- purple plague (space group No. 225), exactly stoichiometric: PBEsol + transition-state theory with r2SCAN vibrations (remark: the same calculation in r2SCAN missed its lab check on diffusion in compounds; a lower path may exist) activation energy for net-transport (not tracer) diffusion of Au at 300 °C 2.62 eV, lg D of Au at 100 °C, mass-transport diffusivity rather than tracer diffusivity, D in cm² s⁻¹ -36.7, lg D of Au at 300 °C, mass-transport diffusivity rather than tracer diffusivity, D in cm² s⁻¹ -24.3, lg D of Au at 400 °C, mass-transport diffusivity rather than tracer diffusivity, D in cm² s⁻¹ -20.9